Formula & Case & Theory & Remark & Isotropic part of the ²⁹Si hyperfine tensor [MHz] & b(²⁹Si) (A∥ = a + 2b) [MHz] \\
\hline
elemental silicon & defect pair of substitutional carbon and a fluorine interstitial, charge 0, spin 1/2, about Cs symmetry, nucleus: Si with 1 F at 1.83 Å, 1 C at 1.95 Å and 2 Si at 2.38 to 2.39 Å, with the most spin & HSE06 hybrid DFT & this charge is never the stable one; probably depends on the cell's size; the isotropic part lacks core polarization & -133 & -18.4 \\